Simulation summary

compound	space group	method	remark	ΔH_f [eV per atom]
SrAl2PbO6	P4/mmm	rSCAN	doubtful: it includes the strain energy of another functional's geometry	-2.5
ordered In0.5Al1.5O3	R3, no. 146	LDA	doubtful: it includes the strain energy of another functional's geometry	-3.0